PBEsol predicts that ScAlAs2 [I41/amd] has an average volume per atom of 19 Å3/atom.
rev-vdW-DF2 gives monoclinic PbWS<sub>2</sub>Se<sub>2</sub> [P2/m, monoclinic] a lattice parameter along the a axis of 5.661 angstrom, a b lattice parameter of 3.384 angstrom, a c of 7.277 angstrom, a volumetric mass density of 7.370 g/cc, a mean nearest-neighbor separation of 2.525 angstrom and a ∠(a, c) of the conventional cell of 97.72 °.
HSE06@PBE gives rhombohedral AlP [R-3m, rhombohedral] (using the GaP cell parameters) a computed band gap E<sub>g</sub> of 1.2 eV. When unstrained AlP (phase not stated) is measured, the band gap is 2.45 eV (approximate).
Stillinger-Weber (force field) predicts that trigonal ordered ZnS<sub>0.5</sub>Se<sub>0.25</sub>Te<sub>0.25</sub> [P3m1, trigonal] (remark: without LO-TO splitting) has a highest Γ-point phonon frequency of 429 1/cm.
SevenNet-l3i5 (machine-learned potential) predicts that tetragonal ScInGaN<sub>3</sub> [I4mm, tetragonal] has a formation energy from the elements of -0.5 eV/atom.
LDA predicts that rocksalt PbS has a computed min. direct gap of 0.167 eV. Measurements on it find a smallest direct gap of 0.41 eV (rocksalt, 300 K).
LDA gives 211 MAX phase Ti<sub>2</sub>AlC a DOS within ~0.2 eV of E<sub>F</sub> of 0.339 states/eV per atom.
PBE predicts that tetragonal ordered Sn<sub>0.5</sub>Ge<sub>0.5</sub>C<sub>7</sub> [P-4m2, tetragonal] ((001) plane strained biaxially by -1%) has a lattice parameter along the a axis of 5.521 angstrom, a c of 3.967 angstrom, a volumetric mass density of 4.936 g/cc, a mean nearest-neighbor separation of 1.665 angstrom, a d<sub>min</sub>(Sn–first shell) of 1.940 angstrom and a distance from tin to the furthest atom in its first coordination sphere of 1.940 angstrom.
PBEsol gives tetragonal KO<sub>4</sub>Cl [I4<sub>1</sub>/a, tetragonal] a m<sub>e</sub>* of 0.60 m_e.
r²SCAN predicts that trigonal InSbNAs [P3m1, trigonal] (using the InGaNAs cell parameters) has a mean nearest-neighbor separation of 2.250 angstrom and a ⟨d<sub>NN</sub>⟩ (Sb site, 3-fold coordination) of 2.157 angstrom.
SCAN gives trigonal ordered Ge<sub>0.4</sub>Si<sub>0.6</sub>C [P3m1, trigonal] (biaxially strained by +3% in the (0001) plane, cell otherwise fixed) a computed band gap E<sub>g</sub> of 2.2 eV.
LDA gives willemite-II Si<sub>3</sub>N<sub>4</sub> [I-43d, cubic] (6 GPa) an average ε<sub>∞</sub> of 4.656. When Si3N4 (amorphous) at ambient pressure is measured, the electronic permittivity is 4.2.
PBE predicts that tetragonal Na<sub>4</sub>MnTe<sub>2</sub>Cl<sub>2</sub> [I4/mmm, tetragonal] (remark: not the ground state) has an average volume per atom of 27 Å3/atom.
rev-vdW-DF2 predicts that hexagonal In<sub>2</sub>PI [P-6m2, hexagonal] (4 GPa) has a volumetric strain of -20.83 %.
PBE+D3(BJ) gives hexagonal ordered In<sub>0.5</sub>Ga<sub>0.5</sub>Se [P-6m2, hexagonal] an elastic modulus C<sub>33</sub> of 36.71 GPa and an elastic modulus C<sub>44</sub> of 10.96 GPa.
PBEsol gives LiSbS2 [I41/amd] (at 4 GPa) a computed band gap E<sub>g</sub> of 0.0 eV.